## amorphous Si₄₀O₇₀ cell representing SiOₓ at x = 1.75, one Ar atom, at one cell's lowest site, centred 3.17 Å from the nearest atom of the undisturbed glass, closest contact Ar to O 3.24 Å, at rest
r²SCAN+rVV10 results
remark: the glass is a bond-switching model
Bader atomic charge Q(Ar): 0.00 e
max. glass-atom displacement: 0.08 Å
glass strain energy: 0.00 eV